{"compound": "trigonal Li2AcRhH8", "space_group": "#164", "method": "r2SCAN shifted to the HSE06 gap", "refractive index at 589 nm (E ⊥ c)": 2.23, "index of refraction along c at a wavelength of 589 nm": 2.29}
{"compound": "triclinic Ca2MnN3", "space_group": "#2", "method": "r2SCAN shifted to the HSE06 gap", "RI at 589 nm (vibration direction 13° from a)": 2.69, "n(589 nm) at 42° from c": 3.31, "principal refractive index at 589 nm (44° from b)": 3.48}
{"compound": "monoclinic RbNa2PtF8", "space_group": "#10", "method": "r2SCAN shifted to the HSE06 gap", "n(589 nm) at 5° from c": 1.47, "refractive index at 589 nm for light polarized along b": 1.50, "refractive index at 589 nm nearly parallel to a*": 1.60}
{"compound": "triclinic C14H23NOSi", "space_group": "#2", "method": "r2SCAN+rVV10 shifted to the HSE06 gap", "principal refractive index at 589 nm (36° from b)": 1.60, "RI at 589 nm (vibration direction 38° from a)": 1.60, "n(589 nm) at 22° from c": 1.66}
{"compound": "RbNaTe5", "space_group": "Cm", "method": "r2SCAN+rVV10 shifted to the HSE06 gap", "RI at 589 nm (vibration direction 38° from a)": 2.69, "refractive index at 589 nm for light polarized along b": 4.60, "n(589 nm) at 13° from c": 5.21}
{"compound": "orthorhombic lanthanum titanium oxynitride (LaTiO2N)", "space_group": "#24", "method": "r2SCAN shifted to the HSE06 gap", "n (E ∥ a, λ = 589 nm)": 2.86, "refractive index at 589 nm for light polarized along b": 3.32, "index of refraction along c at a wavelength of 589 nm": 2.60}
{"compound": "tetragonal MnInAlTe4", "space_group": "#82", "method": "r2SCAN+rVV10 shifted to the HSE06 gap", "refractive index at 589 nm (E ⊥ c)": 3.11, "index of refraction along c at a wavelength of 589 nm": 3.09}
{"compound": "triclinic Ba4Sr2Y3Sb3O18", "space_group": "#1", "method": "r2SCAN shifted to the HSE06 gap", "RI at 589 nm (vibration direction 40° from a)": 1.94, "principal refractive index at 589 nm (39° from b)": 1.94, "RI at 589 nm (vibration direction 51° from a)": 1.95}
{"compound": "orthorhombic lithium hexafluoroferrate", "method": "r2SCAN+U shifted to the HSE06 gap", "n (E ∥ a, λ = 589 nm)": 1.46, "refractive index at 589 nm for light polarized along b": 1.48, "index of refraction along c at a wavelength of 589 nm": 1.49}
{"compound": "trigonal MgHgSe2", "space_group": "#156", "method": "r2SCAN+rVV10 shifted to the HSE06 gap", "refractive index at 589 nm (E ⊥ c)": 2.97, "index of refraction along c at a wavelength of 589 nm": 3.49}
{"compound": "TlInCl4", "space_group": "I41/amd", "method": "r2SCAN+rVV10 shifted to the HSE06 gap", "refractive index at 589 nm (E ⊥ c)": 1.80, "index of refraction along c at a wavelength of 589 nm": 1.81}
{"compound": "hexagonal W3MoSe8", "space_group": "#187", "method": "r2SCAN+rVV10 shifted to the HSE06 gap", "refractive index at 589 nm (E ⊥ c)": 4.75, "index of refraction along c at a wavelength of 589 nm": 3.29}